According to harmonic transition-state theory on optB88-vdW//rev-vdW-DF2, the surface reaction NH<sub>2</sub>N_ads → NH<sub>2</sub>_ads + N_ads on single-crystal Mo(110) (remark: the same calculation in rev-vdW-DF2 missed its lab check on barriers) has a log10 of the forward rate constant in s⁻¹ (200 °C) of 8.4, a log10 of the forward rate constant in s⁻¹ (300 °C) of 9.3, a log10 of the forward rate constant in s⁻¹ (400 °C) of 9.9 and a log10 of the backward rate constant in s⁻¹ (300 °C, per site at unit coverages) of -8.5.

According to harmonic transition-state theory on rev-vdW-DF2, the reaction CH3NC(CH3)(O)NCH3* → Me-amd* + O* on Ru(10-11) (Me-amd: N,N'-dimethylacetamidinate) (remark: this method missed its lab check on barriers) has a log10 of the forward rate constant in s⁻¹ (200 °C) of 9.1, a log10 of the forward rate constant in s⁻¹ (300 °C) of 9.8, a log10 of the forward rate constant in s⁻¹ (400 °C) of 10.3 and a log10 of the backward rate constant in s⁻¹ (300 °C, per site at unit coverages) of -2.0.